Computed values

| Formula | Symmetry | System | Method | Result |
|---|---|---|---|---|
| hexagonal SiC (silicon carbide) | P63/mmc, #194 | - | DFT (PBE) | density of states N(E) averaged over approximately E_F ± 0.2 eV 0.115 states/eV per atom; ΔE (vs. P3m1 phase) 327.4 meV atom⁻¹ |
| L10 ZnPt | P4/mmm | on the lattice of FePt | SCAN | density of states N(E) averaged over approximately E_F ± 0.2 eV 0.239 states/eV per atom; average v_F 12.15 10⁵ m/s |
| WTaSiN | Pmm2 | - | DFT (LDA) | density of states N(E) averaged over approximately E_F ± 0.2 eV 0.361 states/eV per atom; average v_F 4.657 10⁵ m/s |
| monoclinic S6SnTa2 | C2/m, #12 | - | rev-vdW-DF2 | density of states N(E) averaged over approximately E_F ± 0.2 eV 0.267 states/eV per atom |